Within ωB97X-D3(BJ), the gas-phase oxidative addition of HI to Ir(acac) to give IrH(acac)I (acac: acetylacetonate) is found to have an I···H distance for the cleaved bond in the product of 2.99 Å, an I–H Mayer bond order in the product (broken bond) of 0.04, an Ir-I distance in the product (new bond) of 2.54 Å, a Mayer bond index for the Ir-I bond formed in the product of 1.03, an Ir-H distance in the product (new bond) of 1.53 Å and a Mayer bond index for the Ir-H bond formed in the product of 0.98.
Within transition-state theory on rev-vdW-DF2//r2SCAN+rVV10, the reaction C2H3O2* → CH3* + CO2 at a full inhibitor layer of acetic acid (bound by AcOH → C2H3O2* + ½ H2; 5.6 per nm²) on TiN(100) (clean surface) (1.78 nm² supercell) (remark: r2SCAN+rVV10 missed its lab check on layers' densities and losses; a higher saddle may lie on the way; with estimated vibrations) is found to have an Arrhenius activation energy Ea,f of the forward step, T = 250 °C of 2.48 eV, a lg(k_forward/s⁻¹) at 250 °C of -10.6 and a log10(k_rev/s⁻¹) at 250 °C of 9.9.
the gas-phase dissociation ZnH(SH) → ZnH + SH was studied in r2SCAN-D4//ωB97X-D3(BJ) (remark: not checked against measurements), where its BDE(0 K) equals 3.60 eV.
An O atom (neighbours Ga at 1.81 Å (which has 4 O), Zn at 1.88 Å (4 O), Zn at 1.91 Å (4 O); 2.96 Å from the defect) at an O vacancy (charge +2; the missing O was bonded to 1 Ga and 3 Zn; nearest metals Zn at 2.0 Å, Zn at 2.5 Å, Zn at 2.7 Å, Ga at 2.8 Å and Ga at 3.1 Å) in amorphous In-Ga-Zn oxide (In:Ga:Zn = 1:3:6) was studied in r2SCAN with a full core hole (remark: such values missed their lab check; a learned potential made the glass; includes a lasting rearrangement of the glass), where its change in oxygen K-edge X-ray absorption onset energy from that of the same atom without the defect equals -0.52 eV and its change in oxygen K-edge X-ray absorption centroid energy from that of the same atom without the defect equals 0.38 eV.